Q: What does DFT (r2SCAN) give for BaGeB₂Se₆ (P1) (at 600 K)?
A: The 50% thermal conductivity accumulation frequency is 33 cm⁻¹ and the 90% thermal conductivity accumulation frequency is 111 cm⁻¹.

Task: estimate the HSE06+SOC result for hole transport in Ag₂InBS₄ (I4̄).
Answer: Seebeck coefficient at 300 K and a carrier concentration of 1e+18 cm⁻³ 587 uV/K, Seebeck coefficient at 300 K and a carrier concentration of 1e+19 cm⁻³ 390 uV/K, Seebeck coefficient at 300 K and a carrier concentration of 1e+20 cm⁻³ 206 uV/K and Seebeck coefficient at 300 K and a carrier concentration of 1e+21 cm⁻³ 84 uV/K

Task: estimate the hybrid DFT (HSE06) result for Sr(BF₄)₂ (strontium tetrafluoroborate) (P3̄m1).
Answer: ε_inf 1.86, index of refraction (n) 1.37, optical anisotropy Δn 0.012, R (below Eg) 0.024 and electronic polarizability volume 7.32 Å³ per formula unit

Task: estimate the r2SCAN+rVV10 result for Ba₂InSbSe₅ (Cmc2₁).
Answer: minimum In–Se interatomic distance 2.55 angstrom, minimum Sb–Se interatomic distance 2.61 angstrom and minimum Ba–Se interatomic distance 3.25 angstrom

Q: What does r2SCAN+SOC give for monoclinic barium bismuth oxide (C2/m) (remark: The undoped crystal's own electrons and holes change the coefficient by 10 μV/K or more up to 10¹⁸ per cm³ at 300 K, up to 10²⁰ at 600 K and up to 10²⁰ at 900 K, and the second set's often at heavier doping and lower temperature too. Those values, of which some even have their sign reversed, hang on the gap, and on giving electrons and holes the same relaxation time. r2SCAN usually makes a gap too narrow. HSE06 gives these bands a gap of 0.59 eV)?
A: The relaxation-time-normalized electrical conductivity of the undoped crystal along its most conductive axis at 300 K is 0.076 ×10¹⁸ per Ω m s, the relaxation-time-normalized electrical conductivity of the undoped crystal along its most conductive axis at 600 K is 1.6 ×10¹⁸ per Ω m s, the relaxation-time-normalized electrical conductivity of the undoped crystal along its most conductive axis at 900 K is 5.4 ×10¹⁸ per Ω m s, the second-highest principal conductivity over scattering time at 300 K without doping is 0.048 ×10¹⁸ per Ω m s, the second-highest principal conductivity over scattering time at 600 K without doping is 1.1 ×10¹⁸ per Ω m s and the second-highest principal conductivity over scattering time at 900 K without doping is 4.0 ×10¹⁸ per Ω m s.

Task: estimate the r2SCAN+SOC result for electrons in the conduction band of K2NiF4-type K₂MgF₄.
Answer: Seebeck coefficient at 900 K and a carrier concentration of 1e+18 cm⁻³ -565 uV/K, Seebeck coefficient at 900 K and a carrier concentration of 1e+19 cm⁻³ -368 uV/K and Seebeck coefficient at 900 K and a carrier concentration of 1e+20 cm⁻³ -181 uV/K

Task: estimate the r2SCAN+SOC result for electrons in the conduction band of CaSi₂B₂O₈ (P1̄).
Answer: largest ratio of power factor to scattering time at 300 K 5.8 ×10¹⁰ W/(m K² s), largest ratio of power factor to scattering time at 600 K 17 ×10¹⁰ W/(m K² s) and largest ratio of power factor to scattering time at 900 K 27 ×10¹⁰ W/(m K² s)

Q: What does DFT (r2SCAN) give for stillwellite-type barium borophosphate (at 300 K)?
A: The phonon frequency at 50% of cumulative κ_lat (grain size 100 nm) is 82 cm⁻¹ and the phonon frequency at 90% of cumulative κ_lat (grain size 100 nm) is 636 cm⁻¹.